| compound | case | theory | remark | core-level Si 2p3/2 binding-energy shift (relative to Si bonded to H, 2 O and C in gaseous SiHMe(OEt)2) [eV] |
|---|---|---|---|---|
| hydroxylated α-cristobalite SiO2(101) (single silanols, 4.9 OH/nm²) | Si atom (in a molecule with no bond to the surface; bonded to H, 2 O and C) of intact adsorbed SiHMe(OEt)2, coverage 0.61 per nm² | HSE06 ΔSCF on r²SCAN+rVV10 geometries | not checked against measurements | 0.60 |